{"formula": "the reaction Ir(cod)(Cp)* → Ir(cyclo[CCHCHCHCH])(cod)* + H* on Ir(211) precovered with 7.7 NH per nm²", "case": "1.82 nm² cell, cod: 1,5-cyclooctadiene", "xc": "harmonic transition-state theory on rev-vdW-DF2", "remark": "this method missed its lab check on clean surfaces' barriers; an adsorbate's ring lies on the surface, and has nearly left its metal; may be too fast, as any rise to the separated fragments isn't counted", "base-10 logarithm of the forward reaction rate constant in s⁻¹ at 200 °C": 5.5, "base-10 logarithm of the forward reaction rate constant in s⁻¹ at 300 °C": 7.0, "base-10 logarithm of the forward reaction rate constant in s⁻¹ at 400 °C": 8.0}
{"formula": "surface reaction CH2CH(ads) + O(ads) → CH2C(ads) + OH(ads) on Rh(100)", "xc": "harmonic transition-state theory on RPBE//rev-vdW-DF2", "log10 of the forward reaction rate per site in s⁻¹ at unit coverages and 200 °C": 4.1, "log10 of the forward reaction rate per site in s⁻¹ at unit coverages and 300 °C": 5.7, "log10 of the forward reaction rate per site in s⁻¹ at unit coverages and 400 °C": 6.8, "common logarithm of the rate constant of the back reaction in s⁻¹ per site, at 300 °C and unit coverages": 1.4}